Simulation summary

According to ωB97X-D3(BJ), the gas-phase abstraction Pt(CH3)2(cod) + O → Pt(CH2)(CH3)(cod) + OH (cod: 1,5-cyclooctadiene) has a q_Pt (Hirshfeld, product 1) of 0.35 e, a length of the newly formed O–H bond in the second product of 0.98 Å, a Mayer's bond order for the new oxygen-hydrogen bond in the second-listed product of 0.99 and a charge on the oxygen centre in the second product by Hirshfeld partitioning of -0.17 e.